Computed values

Task: estimate the r2SCAN result for Ba2HfSi2O8 (P4bm).
Answer: magnetic moment per atom 0.0 μB per atom

Q: What does r2SCAN give for YFeB2 (Pnma)?
A: The magnetic moment per atom is 0.0 μB per atom.